Cs3LaY2S6 in C2/m / r2SCAN+rVV10 / theoretical smallest direct band-gap energy Eg,dir 2.78 eV
C32H28N4NiO8 in P-1 / HSE06 / theoretical smallest direct band-gap energy Eg,dir 3.60 eV
NaPbBr2Cl in Cmcm / HSE06 / theoretical smallest direct band-gap energy Eg,dir 4.41 eV / theoretical electronic band gap Eg with SOC included 3.64 eV / theoretical Eg^dir (with SOC) 3.85 eV
Ba3YB9O18 in P63/m / HSE06 / theoretical smallest direct band-gap energy Eg,dir 7.41 eV / theoretical electronic band gap Eg with SOC included 7.08 eV
RbMnO4 in Pnma / r2SCAN / theoretical smallest direct band-gap energy Eg,dir 2.32 eV
Mn2HfSe6 in C2/m / HSE06 / theoretical smallest direct band-gap energy Eg,dir 0.63 eV
CaYAgSe3 in Cmcm / HSE06 / theoretical smallest direct band-gap energy Eg,dir 2.37 eV / theoretical electronic band gap Eg with SOC included 2.05 eV
Au2SeS in Cm / HSE06 / theoretical smallest direct band-gap energy Eg,dir 1.63 eV / theoretical electronic band gap Eg with SOC included 0.55 eV / theoretical Eg^dir (with SOC) 1.57 eV
BaLa2PdO5 in P4/mbm / HSE06 / theoretical smallest direct band-gap energy Eg,dir 4.30 eV / theoretical electronic band gap Eg with SOC included 4.24 eV
Rb6SeBr2Cl2 in C2/m / r2SCAN+rVV10 / theoretical smallest direct band-gap energy Eg,dir 1.81 eV
Tl3NpPu2Te6 in C2/m / HSE06 / theoretical smallest direct band-gap energy Eg,dir 1.39 eV
Rb2Ge4O7 in P-3m1 / HSE06 / theoretical smallest direct band-gap energy Eg,dir 4.62 eV / theoretical electronic band gap Eg with SOC included 4.45 eV